crystal & system & functional & remark & result \\
\hline
bare θ-TaN(0001), ending in Ta & ordered monolayer of the amine C4H11N (R-NH2 → RNH2*, R = butyl), 3.84 molecules per nm², 2 per cell & rev-vdW-DF2 & - & no. of gauche bonds in tails 0 per cell; average number of bonds to the surface 1 per molecule; average N–Ta bond length (molecule–surface) 2.34 Å \\
bare RuAl(110) & ordered monolayer of the carboxylic acid C7H5F9O2 (R-COOH → RCOO* + ½ H2, R = 1H,1H,2H,2H-perfluorohexyl), 2.28 molecules per nm², 2 per cell & rev-vdW-DF2 & r2SCAN+rVV10's magnetism here may be an artefact & no. of gauche bonds in tails 0 per cell; average number of bonds to the surface 2 per molecule; O(molecule)–Al(surface) bond length 1.93 Å; average O–Ru bond length (molecule–surface) 2.12 Å \\
clean AlN(10$\bar{1}$0) & ordered monolayer of the sulfonic acid C18H38O3S (R-SO3H → RSO3* + H*, R = octadecyl, H* on a surface anion), 3.24 molecules/nm², 1 per cell & rev-vdW-DF2 & - & no. of gauche bonds in tails 0 per cell; average number of bonds to the surface 2 per molecule; average O–Al bond length (molecule–surface) 1.89 Å \\
bare α-Al2O3(1-102) & ordered monolayer of the sulfonic acid C4H10O3S (R-SO3H → RSO3* + H*, R = butyl, H* on a surface anion), 4.11 molecules per nm², 1 per cell & rev-vdW-DF2 & - & no. of gauche bonds in tails 0 per cell; average number of bonds to the surface 2 per molecule; average O–Al bond length (molecule–surface) 1.90 Å \\
bare tetragonal SrTiO3(001), SrO-ended & ordered monolayer of the thiol C12H26S (R-SH → RS* + H*, R = dodecyl, H* on a surface anion), 4.95 molecules/nm², 3 per cell & rev-vdW-DF2 & protons moved, so the layer isn't quite the equation's product & no. of gauche bonds in tails 0 per cell; average number of bonds to the surface 2 per molecule; average S–Sr bond length (molecule–surface) 3.10 Å \\
(111) face of bare rhodium & ordered monolayer of the amine C18H39N (R-NH2 → RNH2*, R = octadecyl), 4.6 molecules/nm², 2 per cell & rev-vdW-DF2 & - & no. of gauche bonds in tails 0 per cell; average number of bonds to the surface 1 per molecule; average N–Rh bond length (molecule–surface) 2.17 Å \\
rutile SnO$_{2}$, clean (110) surface & ordered monolayer of the alcohol C12H26O (R-OH → RO* + H*, R = dodecyl, H* on a surface anion), 3.11 molecules/nm², 2 per cell & rev-vdW-DF2 & sensitive to the slab's thickness & no. of gauche bonds in tails 0 per cell; average number of bonds to the surface 1 per molecule; average O–Sn bond length (molecule–surface) 2.06 Å \\
bare WC(0001), ending in W & ordered monolayer of the phosphonic acid C8H19O3P (R-PO(OH)2 → RPO3H* + ½ H2, R = octyl), 4.55 molecules/nm², 1 per cell & rev-vdW-DF2 & - & no. of gauche bonds in tails 0 per cell; average number of bonds to the surface 3 per molecule; average O–W bond length (molecule–surface) 2.25 Å \\
bare Ir(111) & ordered monolayer of the carboxylic acid C11H5F17O2 (R-COOH → RCOO* + ½ H2, R = 1H,1H,2H,2H-perfluorodecyl), 2.24 molecules per nm², 1 per cell & rev-vdW-DF2 & - & no. of gauche bonds in tails 0 per cell; average number of bonds to the surface 2 per molecule; average O–Ir bond length (molecule–surface) 2.10 Å \\
clean monoclinic ZrO$_{2}$(001) & ordered monolayer of the sulfonic acid C18H38O3S (R-SO3H → RSO3* + H*, R = octadecyl, H* on a surface anion), 2.48 molecules/nm², 2 per cell & rev-vdW-DF2 & includes a rearrangement of the surface & no. of gauche bonds in tails 0 per cell; average number of bonds to the surface 2 per molecule; average O–Zr bond length (molecule–surface) 2.23 Å \\
4H-polytype SiC(0001) with every topmost Si atom bearing one OH & ordered monolayer of the aminosilane C15H35NSi (O-H* + R-SiMe2(NMe2) → O-SiMe2R* + HNMe2, R = undecyl), 2.04 molecules/nm², 1 per cell & rev-vdW-DF2 & on the hexagonally stacked one of this polytype's two terraces & no. of gauche bonds in tails 0 per cell; average number of bonds to the surface 1 per molecule; Si(molecule)–O(surface) bond length 1.68 Å \\
(0001) face of bare rhenium & ordered monolayer of the carboxylic acid C13H26O2 (R-COOH → RCOO* + ½ H2, R = dodecyl), 4.36 molecules/nm², 2 per cell & rev-vdW-DF2 & - & no. of gauche bonds in tails 0 per cell; average number of bonds to the surface 2 per molecule; average O–Re bond length (molecule–surface) 2.14 Å \\